When AlAuZr [No. 216] is calculated with evGW0@r2SCAN, the computed band gap is 0.99 eV. When Ga2In2SSe3 [No. 6] (under biaxial strain of -1% in the (001) plane) is calculated with HSE06+D3(BJ), the computed band gap is 1.61 eV.